First-principles data

La₂Ni₄Ge₃Si (space group P-4m2) / r2SCAN meta-GGA / number of electrons in occupied 5d states per La atom: 2.3 / centroid of the occupied La 5d PDOS (EF = 0): -2.83 eV / number of electrons in occupied 4f states per La atom: 0.2 / centroid of the occupied La 4f PDOS (EF = 0): -1.90 eV / number of electrons in occupied 3d states per Ni atom: 8.9 / centroid of the occupied Ni 3d PDOS (EF = 0): -2.02 eV